With DFT (r2SCAN), we obtain for Si substituting for Al at the Σ5 (310)[001] symmetric tilt grain boundary in IrAl with the CsCl structure (one solute per 0.85 nm² of GB, occupying the most loosely packed Al site) (remark: not checked against measurements) an energy of the segregated solute minus that of the solute on a substitutional site in bulk IrAl of -0.30 eV.